## a-InGaO (In:Ga = 1:2), O atom (bonded to 1 In and 2 Ga; 2.92 Å from the defect) at interstitial H (charge -1; as a hydroxyl; nearest metals Ga at 2.4 Å, Ga at 2.6 Å, In at 2.6 Å, Ga at 2.7 Å and In at 3.0 Å)
r²SCAN results
remark: such values missed their lab check; a learned potential made the glass; metals trap two of the electrons, and in HSE06 such forms are almost never as stable as charge +1
NQCC C_Q for ¹⁷O: 4.81 MHz
η (EFG): 0.46

## ScF3(100) at its fivefold site, ligand transfer F* + SiCl(CH3)3 → Cl* + SiF(CH3)3, which hands Cl to a top Sc atom (originally bonded to 5 F), 1.62 nm² cell
r2SCAN+rVV10 results
remark: not checked against measurements
initial-state adsorption energy E_ads (negative values indicate binding): -1.09 eV
net reaction energy including product desorption, relative to the separated reactants: -0.35 eV
reaction energy from the separated reactants to the adsorbed products, before desorption: -1.24 eV
desorption energy of the gaseous reaction product: 0.88 eV

## bare Rh(111), band of the up-and-down vibration of H bonded to three Rh (mixed with the in-plane vibration of H bonded to three Rh; 3 modes per cell) at the reacting site before the step SiH3* → SiH2* + H* (earlier: SiH4 dissociates at its bond to H), 1.0 nm² cell
r2SCAN+rVV10 results
remark: not checked against measurements; two H had left the Si atom beforehand, which the equation doesn't show
I_IR per cell (E ⊥ surface): 0.0 km/mol

## C_O-H complex near the a-SiO2/a-InGaZnO4 interface, within non-crystalline SiO2, 1.2 Å from interface no. 1
r²SCAN results
remark: one site in one model; a metastable level in HSE06; the passivant doesn't stay bonded at the defect; the defect moves or rebonds away from this site; a nearby site is lower; a lower state of another sort isn't counted; includes a wider rearrangement of the stack; an unsure charge correction; the same calculation in HSE06 missed its lab check
+4/+3 CTL referenced to the VBM of amorphous InGaZnO4: 1.24 eV

## amorphous In-Ga-Zn oxide (In:Ga:Zn = 1:3:6), Ga atom (neighbours O at 1.81, 1.90 and 1.90 Å; nearest metal Ga at 2.93 Å; 2.23 Å from the defect) with the most spin in its sphere at an O vacancy holding one H (charge 0; as H on metal; the missing O was bonded to 1 Ga and 3 Zn; nearest metals Zn at 1.8 Å, Zn at 2.0 Å, Ga at 2.2 Å, Zn at 2.5 Å and Zn at 3.2 Å)
r²SCAN results
remark: a learned potential made the glass; this form is never the stable one in HSE06
spin-up minus spin-down s-electron count in the atomic PAW sphere: 0.113 electrons
atomic p spin population (PAW sphere): 0.094 electrons
l = 2 spin population in the atom's PAW augmentation sphere: 0.008 electrons

## GaN(1-100) with an overlayer of SiO2, Ga atom (bonded to 3 N at 1.85 to 1.88 Å; 2.4 Å from the defect's centre; 4.6 Å into the GaN from the interface) (the higher in binding energy of 2 such) at an N vacancy (charge +3; 3.4 Å into the GaN from the interface) in a stack
HSE06 ΔSCF results
remark: atoms' shifts narrowly missed their lab check; one small model of the interface
Ga 2p core-level shift relative to the mean binding energy inside defect-free GaN: 2.16 eV

## N-on-O substitution close to the Al2O3/GaN(0001) heterointerface, 1.1 Å inside the amorphous Al2O3 from interface 1, where it meets the Ga face (0001) of GaN, site with bonds to 2 Al and 1 Ga
HISS results
remark: one site in one model; shallow levels aren't counted; includes a wider rearrangement of the stack; its depth differs with its charge
energetically favoured charge state with E_F at the top of the GaN valence band: 4 e
stable charge state at the CBM of GaN: -1 e

## gaseous Hf(NH3), name: amminehafnium
binary-encounter-Bethe (BEB) theory on Hartree-Fock orbitals with an ωB97M-V threshold results
remark: not checked against measurements
total electron impact ionisation cross-section at 8 eV: 4.15 Å²
total electron impact ionisation cross-section at 10 eV: 6.60 Å²
total electron impact ionisation cross-section at 12 eV: 8.34 Å²
total electron impact ionisation cross-section at 15 eV: 10.1 Å²
total electron impact ionisation cross-section at 20 eV: 11.8 Å²
total electron impact ionisation cross-section at 30 eV: 13.3 Å²